Computed values

| formula | space group | case | method | remark | result |
|---|---|---|---|---|---|
| PbGe3Se4 | Pm | - | rVV10 | - | polycrystalline shear modulus in the Voigt-Reuss-Hill approximation 15.72 GPa; VRH Young's modulus 39.98 GPa; mixing energy relative to GeSe and PbSe in the R-3m structure 20.46 meV/atom; Hill-averaged Poisson ratio 0.272 |
| CaPt2GaSn | P4/nmm | (101)-oriented surface, d_slab = 7.9 Å | rVV10 | - | theoretical E_gap 0.0 eV |
| Co2AgCu3 | P3m1 | Cu-site Ni (NiCu) (next to 3 Ag and 9 Cu), 8.33% Ni-doped | HSE06 | doubtful: the cells may be in different spin or electronic states, so their differences needn't come from the stated change | DOS within ~0.4 eV of EF 0.281 states/eV per atom; spin polarisation near the Fermi level -19.65 %; net magnetic moment of the simulation cell (spin only) 15.67 Bohr magnetons; maximum spin magnetic moment on a single atom 2.146 Bohr magnetons |
| Fe4Ge | I4/m | (110) surface, 4.4 Å film | HSE12s | doubtful | work function φ 3.6 eV |
| Na3Sn2F6Cl | R-3c | - | HSE06 | doubtful: it includes the strain energy of another functional's geometry | E_f -2.4 eV/atom |
| Tl2ZrBr6 | R-3 | - | HISS+SOC | - | theoretical E_gap 3.9 eV |
| AgSbSe3 | C2/m | - | r2SCAN | - | cell length a 14.84 angstrom; cell length b 3.944 angstrom; unit-cell edge length c 10.09 angstrom |
| NaPrO2 | I41/amd | (001) surface, 5.4 Å film | PBEsol | - | work function φ 1.7 eV |
| Yb2Si2O7 | - | (110)-cut slab, thickness of about 11 Å, with substitution of the outermost O by S | r2SCAN | 4f levels left out | E_vac − E_CBM 2.7 eV |
| Sc5Ag4Zn | P4/mmm | (110)-oriented surface, d_slab = 7.2 Å | PBEsol | - | DOS within ~0.2 eV of EF 1.182 states/eV per atom |
| alpha-BeO | - | O-site H (HO), 1 of 36 replaced | TASK | - | net magnetic moment of the simulation cell (spin only) 0.997 Bohr magnetons; maximum spin magnetic moment on a single atom 0.137 Bohr magnetons |
| TiRuRhZn | F-43m | (110)-oriented surface, d_slab = 8.5 Å | LDA | - | DOS within ~0.2 eV of EF 0.627 states/eV per atom |
| tetragonal GeO2 | - | Ge-site Nb (NbGe), 1 of 16 replaced | PBEsol | - | net magnetic moment of the simulation cell (spin only) 0.926 Bohr magnetons; maximum spin magnetic moment on a single atom 0.453 Bohr magnetons |
| CoPd2Ni4 | R3m | - | PBEsol | - | minimum optical phonon frequency ω_min at the Γ point (imaginary modes negative) 56.84 1/cm |
| Hf2ZrTiS8 | P3m1 | neutral Hf vacancy (site 1 of 2), 36-atom cell | GW (G0W0@r2SCAN) | - | theoretical largest energy gap near the Fermi level 1.484 eV; theoretical energy separation between the highest filled and lowest empty states 1.484 eV |
| MgRh2 | P63/mmc | - | r2SCAN | - | E_f -0.3 eV/atom |
| SrLa2SnO6 | P21/c | Sn-site In (InSn), 1 of 4 replaced | MS1 | - | net magnetic moment of the simulation cell (spin only) 1 Bohr magnetons; maximum spin magnetic moment on a single atom 0.136 Bohr magnetons |
| RuRhGa2 | P4/mmm | - | r2SCAN+SOC | - | DOS within ~0.4 eV of EF 0.392 states/eV per atom |
| Cr3Ru | P4/mmm | (110)-oriented surface, d_slab = 4.0 Å | PBEsol | doubtful | DOS within ~0.2 eV of EF 1.193 states/eV per atom; spin polarisation near the Fermi level 25.79 %; maximum spin magnetic moment on a single atom 1.275 Bohr magnetons |
| BaPtTeO6 | P312 | - | optPBE-vdW | - | theoretical lowest direct bandgap 2.321 eV |
| NiAuAgIn2 | P3m1 | (11-20)-oriented surface, d_slab = 8.8 Å | r2SCAN | doubtful | DOS within ~0.2 eV of EF 0.493 states/eV per atom |
| Pb5Sn2S7 | P-1 | neutral Pb vacancy (VPb) (site 2 of 3), periodic cell with 28 atoms | HSE06 | - | theoretical largest energy gap near the Fermi level 0.458 eV; theoretical energy separation between the highest filled and lowest empty states 0.000 eV |
| Sn3Si6C | Imm2 | (100)-oriented surface, d_slab = 7.8 Å | PBEsol | - | surface energy per unit area 0.8 J m⁻² |
| LaPdCd | P-62m | - | r2SCAN | - | cell length a 7.755 angstrom; unit-cell edge length c 4.131 angstrom; D_calc 8.284 g cm⁻³; nearest-neighbor distance averaged over all atoms 2.953 angstrom; minimum atomic pair distance r_min 2.808 angstrom |